Calculated properties

Task: estimate the r2SCAN result for YAgSn in P63mc.
Answer: phonon-limited resistivity at 300 K along the most conductive direction (r2SCAN) 25.12 uOhm cm

Task: estimate the r2SCAN result for the Y5Pb3 (10-12) surface in P63/mcm, no. 193.
Answer: E_vac − E_F 3.54 eV